Simulation summary

## orthorhombic Pmc2₁ MgZnO₂ with Ge at 2.6×10²¹ cm⁻³ on 12.5% of Mg sites, ordered alloy, periodic array of neutral dopants, at the undoped r2SCAN lattice, no spin-orbit coupling
LAK on r²SCAN geometries results
remark: not checked against measurements; the host is distorted throughout the cell; the valence band edge is ill-defined
calculated first moment of the second-lowest in-gap impurity band, measured from the VBM: 1.40 eV
calculated E − E_V at the bottom of the second-lowest in-gap impurity band: 1.02 eV
calculated top of the second-lowest impurity-state band lying in the gap relative to the valence band maximum: 1.52 eV
filling fraction of the second-lowest in-gap impurity band: 100 %
localisation on Ge of the next-to-lowest impurity band in the gap: 31 %
Ge-neighbor fraction of the second-lowest IB in the gap: 53 %

## Se-doped In₂O₃ (Ia-3, 4.17% of O sites substituted, 1.9×10²¹ cm⁻³), periodic array of neutral dopants, at the undoped r2SCAN lattice, no spin-orbit coupling
DFT (r2SCAN) results
remark: not checked against measurements
calculated first moment of the second-lowest in-gap impurity band, measured from the VBM: 0.70 eV
calculated E − E_V at the bottom of the second-lowest in-gap impurity band: 0.65 eV
calculated top of the second-lowest impurity-state band lying in the gap relative to the valence band maximum: 0.77 eV
filling fraction of the second-lowest in-gap impurity band: 100 %
localisation on Se of the next-to-lowest impurity band in the gap: 30 %
Se-neighbor fraction of the second-lowest IB in the gap: 8 %

## β-Ga2O3 (C2/m) with P on 8.33% of the Ga sites (3.2×10²¹ cm⁻³), periodic array of neutral dopants, site beside 4 O, at the undoped r2SCAN lattice, site symmetry m, no spin-orbit coupling
TASK on r²SCAN geometries results
remark: not checked against measurements; another form is close in energy, and other methods may prefer it
calculated first moment of the second-lowest in-gap impurity band, measured from the VBM: 2.10 eV
calculated E − E_V at the bottom of the second-lowest in-gap impurity band: 1.80 eV
calculated top of the second-lowest impurity-state band lying in the gap relative to the valence band maximum: 2.29 eV
filling fraction of the second-lowest in-gap impurity band: 100 %
localisation on P of the next-to-lowest impurity band in the gap: 33 %
P-neighbor fraction of the second-lowest IB in the gap: 26 %